Calculations on Rh(acac)(CO)2* = Rh(CO)2* + acac* on Rh(111) (Al precoverage 11.4 nm⁻²) (1.57 nm² cell, acac: acetylacetonate) with RPBE//rev-vdW-DF2 (remark: the layer has a lower arrangement that the search missed; the barrier may be far too high, as the path may not begin at the reactant's lowest pose; the surface itself rearranges; the layer rearranges into a higher form than its reference, and a lower one may exist; the search may have missed a lower arrangement of the layer; it binds differently on the clean surface) yield a ΔΔE_TS (covered − clean, each vs. gas phase) of -2.04 eV.
With rev-vdW-DF2, we obtain for dissociation of adsorbed Ir(acac)(CO)2 into adsorbed Ir(acac)(CO) and CO on Ir(211) holding 2.2 Si adatoms per nm² (1.82 nm² cell, acac: acetylacetonate) (remark: this method missed its lab check on clean surfaces' barriers; it binds differently on the clean surface) a ΔΔE_TS (covered − clean, each vs. gas phase) of 1.06 eV.
Calculations on the elementary step Ru(CH2CHCHCH2)(CO)3* → Ru(CH2CHCHCH)(CO)3* + H* on CO-covered Ru(0001) with 7.5 preadsorbed CO per nm² (surface cell area 1.59 nm²) with RPBE//rev-vdW-DF2 (remark: it binds differently on the clean surface) yield a ΔΔE_TS (covered − clean, each vs. gas phase) of 3.41 eV.
With RPBE//rev-vdW-DF2, we obtain for TaF5* → TaF4* + F* on TaSi2(10-12), Si-terminated, 6.5 CH3 nm⁻² precoverage (surface cell area 1.53 nm²) (remark: the surface itself rearranges; the layer rearranges into a higher form than its reference, and a lower one may exist; getting through the layer probably has a higher barrier; it binds differently on the clean surface) a ΔΔE_TS (covered − clean, each vs. gas phase) of 1.01 eV.
With RPBE//rev-vdW-DF2, we obtain for the Cu(acac)2* → Cu(CH3C(O)CHC(CH2)O)(acac)* + H* step on Al-terminated θ-CuAl2(001) with 1.6 CH3CH(CH2)CH3 per 100 Å² preadsorbed (1.83 nm² cell, acac: acetylacetonate) (remark: the surface itself rearranges; counts from the reactant's rearranged layer; the clean surface was searched harder than the layer; the clean surface's value is doubtful) a ΔΔE_TS (covered − clean, each vs. gas phase) of 0.46 eV.
With r2SCAN+rVV10//rev-vdW-DF2, we obtain for the reaction SiHCl3* → SiHCl2* + Cl* on Ru/Si-terminated CsCl-type RuSi(110) precovered with 2.1 tmm per nm² (0.97 nm² cell, tmm: trimethylenemethane) (remark: the same calculation in rev-vdW-DF2 missed its lab check on clean surfaces' barriers; the clean surface's value is doubtful) a ΔΔE_TS (covered − clean, each vs. gas phase) of -0.02 eV.
Calculations on SiH2Cl2* → SiH2Cl* + Cl* on I-precovered, Si-terminated Mo3Si(110) (5.9 I/nm²) (surface cell area 1.35 nm²) with optB88-vdW//rev-vdW-DF2 (remark: the same calculation in rev-vdW-DF2 missed its lab check on clean surfaces' barriers; the saddle has no imaginary mode on a rigid slab; the layer rearranges into a higher form than its reference, and a lower one may exist; DFT didn't follow the whole path; it binds differently on the clean surface) yield a ΔΔE_TS (covered − clean, each vs. gas phase) of 2.69 eV.
Calculations on the reaction Pt(CH3)2(CO)2* + H* → Pt(CH3)(CO)2* + CH4* on Si-terminated PtSi(011) (axes b < a < c) precovered with 2.5 H per nm² (surface cell area 1.58 nm²) with RPBE//rev-vdW-DF2 yield a ΔΔE_TS (covered − clean, each vs. gas phase) of 0.06 eV.
With r2SCAN+rVV10//rev-vdW-DF2, we obtain for the reaction Ni(CH2CHCH2)2* → Ni(CH2CHCH2)* + CH2CHCH2* on Al/Ni-terminated NiAl(110) precovered with 12.8 Al per nm² (0.94 nm² cell) (remark: the same calculation in rev-vdW-DF2 missed its lab check on clean surfaces' barriers; the surface itself rearranges; it binds differently on the clean surface) a ΔΔE_TS (covered − clean, each vs. gas phase) of -1.09 eV.
With RPBE//rev-vdW-DF2, we obtain for the elementary step SiH3N(CH3)2* → SiH2N(CH3)2* + H* on the Ni/Si-terminated NiSi(111) surface precovered by 1.9 acac nm⁻² (1.54 nm² cell, acac: acetylacetonate) (remark: the saddle has no imaginary mode on a rigid slab; it binds differently on the clean surface; the clean surface's cell may differ in width; the clean surface's value is doubtful) a ΔΔE_TS (covered − clean, each vs. gas phase) of 0.94 eV.
With r2SCAN+rVV10//rev-vdW-DF2, we obtain for IrF6* scission to IrF5* + F* on Si-terminated IrSi (011) (axis convention b < a < c) precovered by 7.6 I nm⁻² (surface cell area 1.57 nm²) (remark: the same calculation in rev-vdW-DF2 missed its lab check on clean surfaces' barriers; the layer rearranges into a higher form than its reference, and a lower one may exist; the clean surface's value is doubtful) a ΔΔE_TS (covered − clean, each vs. gas phase) of 2.02 eV.
Calculations on the reaction Ti(N(CH3)2)3(Cp)* → Ti(N(CH3)2)3* + (Cp)* on Si-terminated C54-TiSi2(111) precovered with 3.3 N(CH3)2 per nm² (surface cell area 1.82 nm²) with rev-vdW-DF2 (remark: this method missed its lab check on clean surfaces' barriers; it binds differently on the clean surface) yield a ΔΔE_TS (covered − clean, each vs. gas phase) of 1.78 eV.